According to HISS, PNO2F6 (C2/m) (at 1 GPa) has a calculated smallest direct gap of 7.021 eV.